| Formula | Case | Functional | Remark | Result |
|---|---|---|---|---|
| β-Si₃N₄(0001) with surface densities of 6.0 nm⁻² for NH₂ and 6.0 nm⁻² for NH | band of the symmetric N-H stretch of weakly hydrogen-bonded NH2 bonded to Si (5 modes per cell) at the reacting site before the step Mo(CO)6 → Mo(CO)5* + CO, 1.5 nm² surface cell | rev-vdW-DF2 | such values missed their lab check in r2SCAN+rVV10 | intensity-weighted average harmonic wavenumber 3392 cm-1 |
| free-standing (100) slab of polar orthorhombic (Pca21) ZrO₂ with 6 cation layers | 1 Sr_Zr (top cation layer) + 1 V_O per 1×2 cell, cell area 51 Å², clean slab, polar axis ∥ [001] | LDA on r²SCAN+rVV10 geometries | not checked against measurements | doping reaction energy (reactant: rock-salt SrO, by-product: monoclinic ZrO₂) -1.008 eV per Sr; doping-induced change in the vacuum level difference (dopant-side surface minus opposite surface) -1.16 eV |